DFT results

When tetragonal KAg2PS4 (I-42m, no. 121) is calculated with LDA, the E_form is -0.51 eV atom⁻¹.
When NaCl-type baria is calculated with PBE0, the E_form is -2.59 eV atom⁻¹. Experimentally, BaO (Fm-3m) has a formation enthalpy of -548.1 kJ/mol (cubic, 298 K).
When AlB2-type tantalum diboride is calculated with GGA-PBE, the E_form is -0.65 eV atom⁻¹. In experiments on it, the formation enthalpy is -209.2 kJ/mol (hexagonal, 298 K).
When tetragonal potassium azide is calculated with r²SCAN, the E_form is -0.19 eV atom⁻¹. As measured, it has a formation enthalpy of -0.33 kcal/mol.